Calculated properties

Calculations on AlB2-type TaB2 (P6/mmm) (-2% biaxial strain in the (11-20) plane) with PET-MAD-S 1.6 (machine-learned potential) yield a lowest q = 0 optical phonon frequency ν_opt (minus sign if imaginary) of 418.0 cm^-1.
With GFN1-xTB (tight binding), we obtain for omega-phase titanium (under 8 GPa pressure) a lowest q = 0 optical phonon frequency ν_opt (minus sign if imaginary) of -77.00 cm^-1.